orthorhombic Ga3P2As (space group No. 25) by r2SCAN meta-GGA => enthalpy of formation -0.50 eV atom⁻¹
cubic ZnCsSb (space group No. 216) by DFT (PBEsol) => enthalpy of formation 0.09 eV atom⁻¹
trigonal Ga2Pt2LaSr (space group No. 164) by DFT (PBEsol) => enthalpy of formation -0.89 eV atom⁻¹
tetragonal HgRb2Se2 (space group No. 139) by DFT (PBEsol) => enthalpy of formation -0.82 eV atom⁻¹
Sr2LaTaO6 (space group C2/m) by optB88-vdW => enthalpy of formation -3.51 eV atom⁻¹
WMoSi3C5 (space group R3m) by r2SCAN meta-GGA => enthalpy of formation 0.14 eV atom⁻¹
orthorhombic AgScSrTe3 (space group No. 63) by HSE06 hybrid DFT => enthalpy of formation -1.28 eV atom⁻¹
trigonal ordered TiSi0.5Ge1.5 (space group No. 156) by HSE06 hybrid DFT => enthalpy of formation 0.36 eV atom⁻¹